Calculated properties

According to r2SCAN+rVV10 with independent particles and HSE06's gap, Mg2MoTe2Cl4 (P3m1) has an ion-clamped dielectric constant within the independent-particle approximation (IPA) of 7.14, a spread in the absorption edge across light polarizations of 1.06 eV, a theoretical maximum solar cell efficiency for a film 500 nm thick of 33.5 % and an α at λ = 589 nm of 13.62 per μm. According to r2SCAN with independent particles and HSE06's gap, K3Hg6Sn4F23 (C2/m) has an ion-clamped dielectric constant within the independent-particle approximation (IPA) of 3.09, a spread in the absorption edge across light polarizations of 0.06 eV, a theoretical maximum solar cell efficiency for a film 500 nm thick of 0.8 % and an α at λ = 589 nm of 0.00 per μm. At the an independent-particle absorption spectrum (r2SCAN, shifted to HSE06's gap) level, CsAuSe (Cmcm) shows an ion-clamped dielectric constant within the independent-particle approximation (IPA) of 4.59, an Abbe coefficient of 11.7, a spread in the absorption edge across light polarizations of 0.35 eV and a computed offset of the absorption edge above Eg of 0.37 eV. According to r2SCAN with independent particles and HSE06's gap, Ba2MgMoO6 (Fm-3m) has an ion-clamped dielectric constant within the independent-particle approximation (IPA) of 4.82, an Abbe coefficient of 17.0, a spread in the absorption edge across light polarizations of 0.00 eV and an α at λ = 589 nm of 0.00 per μm. According to r2SCAN with independent particles and vdW-DF3-opt2's gap, CaSnS2 (P4/nmm) has an ion-clamped dielectric constant within the independent-particle approximation (IPA) of 15.04 and a spread in the absorption edge across light polarizations of 1.30 eV. At the an independent-particle absorption spectrum (r2SCAN+rVV10, shifted to HSE06's gap) level, Al9BAsN9 (P3m1) shows an ion-clamped dielectric constant within the independent-particle approximation (IPA) of 4.67, an independent-particle birefringence Δn in the long-wavelength limit of 0.006, a static refractive index in the independent-particle approximation of 2.16, a spread in the absorption edge across light polarizations of 1.13 eV and a computed offset of the absorption edge above Eg of 2.61 eV. At the r2SCAN+rVV10 with independent particles and HSE06's gap level, Ca3Ti2ON4 (Immm) shows an ion-clamped dielectric constant within the independent-particle approximation (IPA) of 6.02, a spread in the absorption edge across light polarizations of 1.63 eV, a theoretical maximum solar cell efficiency for a film 500 nm thick of 23.3 % and an α at λ = 589 nm of 7.02 per μm. According to r2SCAN with independent particles and r2SCAN's gap, Na2MgSi (P63/mmc) has an ion-clamped dielectric constant within the independent-particle approximation (IPA) of 14.30 and a spread in the absorption edge across light polarizations of 0.66 eV. According to r2SCAN with independent particles and rev-vdW-DF2's gap, NaSnN (P63mc) has an ion-clamped dielectric constant within the independent-particle approximation (IPA) of 8.44 and a spread in the absorption edge across light polarizations of 0.55 eV. According to r2SCAN+rVV10 with independent particles and G0W0's gap, indium(III) chloride (C2/m) has an ion-clamped dielectric constant within the independent-particle approximation (IPA) of 3.09. According to r2SCAN+rVV10 with independent particles and HSE06's gap, KAuTe (Pmma) (gap: HSE06, wavelength: 589, thickness: 500) has an ion-clamped dielectric constant within the independent-particle approximation (IPA) of 5.82. According to an independent-particle absorption spectrum (r2SCAN+rVV10, shifted to HSE06's gap), MgHgO2 (R-3m) has an ion-clamped dielectric constant within the independent-particle approximation (IPA) of 4.94, an Abbe coefficient of 17.5, a spread in the absorption edge across light polarizations of 0.16 eV and a computed offset of the absorption edge above Eg of 0.72 eV. According to r2SCAN+rVV10 with independent particles and HSE06's gap, Li2Br3O2(ClO2) (P1) (gap: HSE06, wavelength: 589, thickness: 500) has an ion-clamped dielectric constant within the independent-particle approximation (IPA) of 3.42. According to r2SCAN+rVV10 with independent particles and r2SCAN+rVV10's gap, NaBa2NH2 (P-3m1) has an ion-clamped dielectric constant within the independent-particle approximation (IPA) of 5.45. At the r2SCAN+rVV10 with independent particles and HSE06's gap level, AlNbN2 (P63/mmc) shows an ion-clamped dielectric constant within the independent-particle approximation (IPA) of 10.63, a spread in the absorption edge across light polarizations of 0.64 eV, a theoretical maximum solar cell efficiency for a film 500 nm thick of 15.5 % and an α at λ = 589 nm of 3.89 per μm. According to r2SCAN+D4 with independent particles and r2SCAN+D4's gap, ZnZrN2 (R-3m) has an ion-clamped dielectric constant within the independent-particle approximation (IPA) of 8.71 and a spread in the absorption edge across light polarizations of 0.25 eV.